formula  symmetry  theory  remark  ΔE_mix vs. Immm V3W and Immm Cr3W [meV/atom]
Cr3V3W2  No. 5  DFT (LDA)  doubtful: it includes the strain energy of another functional's geometry  -65.61